First-principles data

a free-standing (001) film of 6 cation layers cut from β (C2/m) Ga2O3, indexed on a 12.2 × 3.0 × 5.8 Å cell, 2×1 cell, with 1 H2O taken up on each face per 37 Å² cell by r2SCAN+rVV10 (remark: not checked against measurements) -> energy relative to the bulk β (C2/m) phase and free H2O at 0 K 148.4 meV per cation